Calculated properties

Calculations on pyrochlore Ti2Lu2O7 (compare: structure) with DFT (LDA) yield a volume in LDA of 10.92 Å³ per atom and a formation energy in LDA of -3.653 eV per atom.